DFT results

compound	symmetry	system	theory	remark	result
beta-Ga2O3	C2/m	F on O's site next to a vacancy of O, charge +1, on the O site with 3 Ga at 1.84 to 1.94 Å, atom: F with 3 Ga at 2.05 to 2.12 Å and 1 O at 2.62 Å, part of the defect	HSE06 ΔSCF on r²SCAN geometries	such values missed their lab check, which had only other elements	F 1s XPS chemical shift vs. F on the O site (q = +1) -0.59 eV
bare Mo(110)	-	F atom (in F3W; bonded to W) of the adsorbed product of the step WF4* → WF3* + F* (earlier: WF6 dissociates at its bond to F, then the fragment gives F to the face), coverage 0.89 per nm²	RPBE ΔSCF on r²SCAN+rVV10 geometries	not checked against measurements; the product may have lower forms	F 1s core-electron binding energy shift (ΔCEBE) relative to F bound to W in an isolated WF6 molecule once the adsorbate-free substrate's work function is added -5.22 eV
diamond cubic Si	Fd-3m, no. 227	substitutional Sb impurity adjacent to F in an interstitial position, charge 0, atom: F with 1 Si at 1.76 Å, part of the defect	r²SCAN ΔSCF	such values missed their lab check, which had only other elements; one k-point can split like atoms by about 0.3 eV	F 1s BE shift referenced to the F_i defect with charge +1 -3.55 eV; initial-state F 1s binding-energy shift with respect to the F interstitial with charge +1 -3.03 eV; final-state screening term in ΔEB(F 1s) relative to F_i(q = +1) -0.52 eV
hydroxylated (-111) surface of monoclinic ZrO2 with 4.5 bridging OH groups per nm²	-	F atom (in C5HF6O2; bonded to C; one of 6 alike) of reacted hexafluoroacetylacetone (enol) (split into C5HF6O2 (on Zr) and H (on O)), adsorbed at a surface density of 0.75 × 10¹⁴ per cm²	PBEsol ΔSCF on r²SCAN+rVV10 geometries	not checked against measurements; other products may be lower	F 1s binding energy minus that of F bonded to C in gaseous hexafluoroacetylacetone at 1.34 Å from its non-hydrogen neighbor -1.19 eV
bare monoclinic HfO2(-111)	-	F atom (bonded to C; one of 3 alike) of intact adsorbed CF4, coverage 0.76 per nm²	HSE06 ΔSCF on r²SCAN+rVV10 geometries	not checked against measurements	F 1s core-level shift with respect to C-bound F in gaseous CF4 -0.18 eV
TMS-functionalized α-cristobalite SiO2(101) with 2.4 O-TMS and 2.4 OH per nm²	-	F atom (in C4F6; bonded to C; F-C 1.31 Å; one of 3 alike) of reacted hexafluorobutadiene (turned into C5H3F6 (with CH3 from the slab, on Si)), adsorbed at a surface density of 0.61 × 10¹⁴ per cm²	PBEsol ΔSCF on r²SCAN+rVV10 geometries	not checked against measurements; one of several forms of this termination; other products may be lower	ΔBE(F 1s) vs. F bonded to C at 1.31 Å in C4F6(g) -1.74 eV
uncovered (110) face of tungsten	-	F atom (bonded to Hf) of intact adsorbed HfF4, adsorbed at a surface density of 0.88 × 10¹⁴ per cm²	PBEsol ΔSCF on r²SCAN+rVV10 geometries	not checked against measurements	F 1s core-electron binding energy shift (ΔCEBE) relative to F bound to Hf in an isolated HfF4 molecule once the adsorbate-free substrate's work function is added -3.11 eV
β-Si3N4(0001) with 6.0 NH2 and 6.0 NH per nm²	-	F atom (in F2Si; bonded to Si; one of 2 alike) of reacted SiF2 (turned into F2H2NSi (with NH2 from the slab, on Si)), coverage 0.67 per nm²	HSE06 ΔSCF on r²SCAN+rVV10 geometries	not checked against measurements; other products may be lower	F 1s core-level shift with respect to Si-bound F in gaseous SiF2 -2.98 eV